DFT results

- clean (111) facet of Cu, reaction CH3S* + H2O → MeSH + OH* at a full inhibitor layer of methanethiol (bound by MeSH → CH3S* + ½ H2; 6.1 per nm²), 1.48 nm² cell: rev-vdW-DF2//r²SCAN+rVV10 (remark: r2SCAN+rVV10 missed its lab check on layers' densities and losses; a higher saddle may lie on the way; a lower path may exist) transition-state energy relative to the adsorbed state 0.94 eV, transition-state level, with the zero of energy at the separated reactants 0.69 eV
- clean Cu2O(111) surface, ordered monolayer of the phosphonic acid C10H6F17O3P (R-PO(OH)2 → RPO3H* + H*, R = 1H,1H,2H,2H-perfluorodecyl, H* on a surface anion), 2.15 molecules per nm², 2 per cell: BEEF-vdW on rev-vdW-DF2 geometries (remark: not checked against measurements; a non-stoichiometric surface may be more stable; a proton has passed between the heads, so the equation gives their average form; includes a rearrangement of the surface) reaction energy per molecule relative to the uncoated surface and gas-phase molecules (negative = favorable) -2.66 eV
- amorphous In-Ga-Zn-O (In:Ga:Zn = 2:1:2), O atom (bonded to 2 In and 1 Zn; 3.11 Å from the defect) at an O vacancy (charge 0; the missing O was bonded to 1 In, 1 Ga and 1 Zn; nearest metals Zn at 1.7 Å, In at 1.8 Å, Ga at 2.4 Å, Zn at 2.9 Å and In at 3.2 Å): LAK on r²SCAN geometries (remark: such values missed their lab check; a learned potential made the glass) electric quadrupole coupling constant C_Q of the O-17 nucleus 3.46 MHz
- amorphous Ga2O3, one H2O molecule, at one cell's lowest site, centred 2.24 Å from the nearest atom of the undisturbed glass, closest contact H to O 1.68 Å, at rest: r²SCAN+rVV10 (remark: a learned potential made the glass; for the intact gas, which may also react with the glass) sum of the net Bader charges of the molecule's atoms -0.03 e, bond length (maximum over the molecule's bonds) 0.986 Å, maximum atomic displacement of the glass 0.43 Å, ΔE_strain of the amorphous host 0.57 eV
- (101)-oriented α-cristobalite SiO2 with surface concentrations of 2.4 × 10¹⁴ OSi(CH3)3/cm² and 2.4 × 10¹⁴ OH/cm², reacted H2O2 (split into CH4O (with CH3 from the slab, with no bond to the surface) and OH (on Si)), coverage 0.61 per nm²: r²SCAN on r²SCAN+rVV10 geometries (remark: one of several forms of this termination; other products may be lower) vacuum-level shift upon adsorption (vs. the adsorbate-free surface) 0.34 eV
- the gas-phase reaction ZrCl2(NMe2)2 → ZrCl(NMe2)2 + Cl: a collision-limit estimate on r²SCAN-D4//PBE0-D3(BJ) (remark: not checked against measurements) upper bound on log10(k∞/s⁻¹) at 200 °C -39.2, upper bound on log10(k∞/s⁻¹) at 300 °C -29.4, upper bound on log10(k∞/s⁻¹) at 400 °C -22.6
- fcc Ir(100) with one adsorbed Ir atom per cell, 118 Å² surface cell: LAK + Boltzmann transport (remark: the same calculation in r2SCAN missed its lab check) drift-momentum loss fraction 1 − p on electron scattering (specular = 0) 0.490, surface-scattering contribution to the resistivity–thickness product per surface, thick-film limit 3.68 μΩ cm nm, diffuse surface scattering cross section per defect 26.5 Å², increase in ρt over the clean surface, normalized to 1 defect per nm² 1.99 μΩ cm nm
- elementary step *HI → *H + *I on the Si-terminated (10-12) surface of TaSi2: optB88-vdW//rev-vdW-DF2 (remark: not checked against measurements; the surface itself rearranges) reaction energy at infinite separation of the adsorbed species -1.62 eV